Computed values

Formula & Method & Remark & Result \\
\hline
isolated Sn atom adsorbed at the B-type ledge of Pd(111) (triangular microfacet geometry) & transition-state theory on PBEsol & the same calculation in r2SCAN+rVV10 missed its lab check on barriers; the program warned about an electronic state; only a scale, as the barrier is under 3 kT & k_terrace per path for hopping (T = 250 °C) 9.4e+10 s⁻¹; k_terrace per path for hopping (T = 400 °C) 1.8e+11 s⁻¹ \\
a single Co adatom at a B step (with a triangular microfacet) of Au(111) & transition-state theory on r²SCAN+rVV10 & this method missed its lab check on barriers & k_terrace per path for hopping (T = 25 °C) 3.3e+10 s⁻¹; k_terrace per path for hopping (T = 100 °C) 7.2e+10 s⁻¹ \\
one Cu adatom at the A step of Os(0001), the step with a square microfacet & transition-state theory on RPBE with r²SCAN+rVV10's prefactor & the same calculation in r2SCAN+rVV10 missed its lab check on barriers & k_terrace per path for hopping (T = 25 °C) 1.6e+10 s⁻¹; k_terrace per path for hopping (T = 100 °C) 4.3e+10 s⁻¹ \\
a single Pd adatom at a B step (with a triangular microfacet) of Cu(111) & transition-state theory on r²SCAN+rVV10 & this method missed its lab check on barriers; only a scale, as the barrier is under 3 kT & k_terrace per path for hopping (T = 25 °C) 3.6e+11 s⁻¹; k_terrace per path for hopping (T = 100 °C) 5e+11 s⁻¹; k_terrace per path for hopping (T = 250 °C) 7.2e+11 s⁻¹; k_terrace per path for hopping (T = 400 °C) 8.8e+11 s⁻¹ \\
a single Au adatom at a close-packed step of W(110) & transition-state theory on RPBE with r²SCAN+rVV10's prefactor & the same calculation in r2SCAN+rVV10 missed its lab check on barriers; the search for paths was incomplete; a saddle lies slightly off the traced path & k_terrace per path for hopping (T = 25 °C) 6.8e+08 s⁻¹; k_terrace per path for hopping (T = 100 °C) 2.9e+09 s⁻¹; k_terrace per path for hopping (T = 250 °C) 1.6e+10 s⁻¹; k_terrace per path for hopping (T = 400 °C) 4e+10 s⁻¹ \\
isolated Ta atom adsorbed at the B-type ledge of Ir(111) (triangular microfacet geometry) & transition-state theory on PBEsol with r²SCAN+rVV10's prefactor & the same calculation in r2SCAN+rVV10 missed its lab check on barriers & k_terrace per path for hopping (T = 25 °C) 940 s⁻¹; k_terrace per path for hopping (T = 100 °C) 74000 s⁻¹; k_terrace per path for hopping (T = 250 °C) 1.1e+07 s⁻¹; k_terrace per path for hopping (T = 400 °C) 1.7e+08 s⁻¹ \\
one Ag adatom at the A step of Al(111), the step with a square microfacet & transition-state theory on r²SCAN+rVV10 & this method missed its lab check on barriers & k_terrace per path for hopping (T = 25 °C) 3.9e+10 s⁻¹ \\